Formula & Symmetry & Method & Bare Drude plasma energy [eV] & Minimum principal-axis bare plasma energy ħω_p,min [eV] & Energy of the lowest plasmon mode [eV] & Q_LSP (−ε′/ε″) at 633 nm & α_s (opaque sample) [%] & Light transmittance τ_v of a 10 nm layer [%] \\
\hline
orthorhombic Cu5AlSi2 & Pbam, No. 55 & r²SCAN & 6.71 & 6.58 & 17.92 & 1.1 & 27 & 29 \\
Mg5Pt2Ga5 & C2/m & r²SCAN & 5.41 & 4.72 & 14.23 & 0.64 & 29 & 20 \\
Nb2CSe & P63/mmc & r²SCAN & 4.11 & 2.57 & 21.90 & 0.22 & 43 & 29 \\
hexagonal Hf6In2Al & P-62m, No. 189 & r²SCAN & 3.79 & 1.82 & 15.59 & 0.07 & 44 & 29 \\